formula, space group, theory, result, measured
triclinic O3W, -, Boltzmann equation in r2SCAN, "fractional contribution of intermode tunnelling to κph at T = 300 K from the phonon Boltzmann equation in r2SCAN 11.52 %; κL,max/κL,min (r2SCAN, 300 K) 1.6; κ_lat along the lowest-conductivity axis (T = 300 K, r²SCAN) 5.43 W/m·K; mean relative phonon linewidth at 300 K (r2SCAN) 1.8 %; r2SCAN BTE lattice thermal conductivity at 300 K, averaged over x, y and z 6.93 W/m·K", -
gahnite (Al2O4Zn), -, Boltzmann equation in r2SCAN, "fractional contribution of intermode tunnelling to κph at T = 300 K from the phonon Boltzmann equation in r2SCAN 3.33 %; r2SCAN Boltzmann-transport lattice thermal conductivity anisotropy (highest/lowest direction) at 300 K 1.00; lowest principal lattice thermal conductivity at 300 K from the phonon Boltzmann equation with r2SCAN force constants 29.10 W/m·K; mean phonon Γ/ω at 300 K (r2SCAN BTE) 0.79 %; r2SCAN BTE lattice thermal conductivity at 300 K, averaged over x, y and z 29.10 W/m·K; average lattice thermal conductivity at 300 K for a grain size of 20 nm (r2SCAN) 8.3 W/m·K", "thermal conductivity = 27.3 W/(m K) (ceramic, 97.0% dense, xenon flash)"
MnOSbSm, "P4/nmm, #129", Boltzmann equation in r2SCAN, fractional contribution of intermode tunnelling to κph at T = 300 K from the phonon Boltzmann equation in r2SCAN 1.51 %; mean relative phonon linewidth at 300 K (r2SCAN) 1.2 %, -
ErWB4, P6/mmm, Boltzmann equation in r2SCAN, fractional contribution of intermode tunnelling to κph at T = 300 K from the phonon Boltzmann equation in r2SCAN 0.41 %; mean phonon Γ/ω at 300 K (r2SCAN BTE) 0.43 %, -
As2BeGe, "I-42d, #122", Boltzmann equation in r2SCAN, "fractional contribution of intermode tunnelling to κph at T = 300 K from the phonon Boltzmann equation in r2SCAN 0.30 %; r2SCAN Boltzmann-transport lattice thermal conductivity anisotropy (highest/lowest direction) at 300 K 1.03; lowest principal lattice thermal conductivity at 300 K from the phonon Boltzmann equation with r2SCAN force constants 45.17 W/m·K; mean phonon Γ/ω at 300 K (r2SCAN BTE) 0.24 %; r2SCAN BTE lattice thermal conductivity at 300 K, averaged over x, y and z 46.10 W/m·K", -
W4Mo3Te6S8, R3, Boltzmann equation in r2SCAN+rVV10, fractional contribution of intermode tunnelling to κph at T = 300 K from the phonon Boltzmann equation in r2SCAN 0.47 %; r2SCAN Boltzmann-transport lattice thermal conductivity anisotropy (highest/lowest direction) at 300 K 10.01; lowest principal lattice thermal conductivity at 300 K from the phonon Boltzmann equation with r2SCAN force constants 2.36 W/m·K; mean phonon Γ/ω at 300 K (r2SCAN BTE) 0.29 %; direction-averaged lattice thermal conductivity κL at 300 K from dispersion-corrected r2SCAN 16.5 W/m·K, -
half-Heusler BiPdY, "F-43m, #216", Boltzmann equation in r2SCAN, fractional contribution of intermode tunnelling to κph at T = 300 K from the phonon Boltzmann equation in r2SCAN 0.51 %; r2SCAN Boltzmann-transport lattice thermal conductivity anisotropy (highest/lowest direction) at 300 K 1.00; lowest principal lattice thermal conductivity at 300 K from the phonon Boltzmann equation with r2SCAN force constants 6.05 W/m·K; mean relative phonon linewidth at 300 K (r2SCAN) 0.8 %; mean phonon thermal conductivity at 300 K calculated with the r2SCAN functional 6.05 W/m·K, -
Al2O12Si4, "P-1, #2", Boltzmann equation in r2SCAN+rVV10, "fractional contribution of intermode tunnelling to κph at T = 300 K from the phonon Boltzmann equation in r2SCAN 2.30 %; κL,max/κL,min (r2SCAN+vdW, 300 K) 12.6; lowest principal lattice thermal conductivity at 300 K from the phonon Boltzmann equation with r2SCAN force constants 2.45 W/m·K; average frequency-normalised phonon broadening at 300 K from r2SCAN including dispersion interactions 1.0 %; r2SCAN BTE lattice thermal conductivity at 300 K, averaged over x, y and z 19.74 W/m·K", -
HfO4Sn, "Pmmm, #47", Boltzmann equation in r2SCAN, "fractional contribution of intermode tunnelling to κph at T = 300 K from the phonon Boltzmann equation in r2SCAN 1.33 %; r2SCAN Boltzmann-transport lattice thermal conductivity anisotropy (highest/lowest direction) at 300 K 1.82; lowest principal lattice thermal conductivity at 300 K from the phonon Boltzmann equation with r2SCAN force constants 20.46 W/m·K; mean phonon Γ/ω at 300 K (r2SCAN BTE) 1.07 %; r2SCAN BTE lattice thermal conductivity at 300 K, averaged over x, y and z 26.86 W/m·K; average lattice thermal conductivity at 300 K for a grain size of 20 nm (r2SCAN) 8.7 W/m·K", -
CuNb3O8, "P2_1/c, #14", Boltzmann equation in r2SCAN, fractional contribution of intermode tunnelling to κph at T = 300 K from the phonon Boltzmann equation in r2SCAN 37.29 %; r2SCAN Boltzmann-transport lattice thermal conductivity anisotropy (highest/lowest direction) at 300 K 1.64; lowest principal lattice thermal conductivity at 300 K from the phonon Boltzmann equation with r2SCAN force constants 1.49 W/m·K; mean phonon Γ/ω at 300 K (r2SCAN BTE) 4.02 %; mean phonon thermal conductivity at 300 K calculated with the r2SCAN functional 2 W/m·K, -
Be2P4SiSn, "I-4, #82", Boltzmann equation in r2SCAN, fractional contribution of intermode tunnelling to κph at T = 300 K from the phonon Boltzmann equation in r2SCAN 0.19 %; r2SCAN Boltzmann-transport lattice thermal conductivity anisotropy (highest/lowest direction) at 300 K 1.25; lowest principal lattice thermal conductivity at 300 K from the phonon Boltzmann equation with r2SCAN force constants 36.93 W/m·K; mean phonon Γ/ω at 300 K (r2SCAN BTE) 0.31 %; mean phonon thermal conductivity at 300 K calculated with the r2SCAN functional 43.1 W/m·K, -
CoBO3, Ama2, Boltzmann equation in r2SCAN, fractional contribution of intermode tunnelling to κph at T = 300 K from the phonon Boltzmann equation in r2SCAN 0.86 %; mean phonon Γ/ω at 300 K (r2SCAN BTE) 0.68 %, -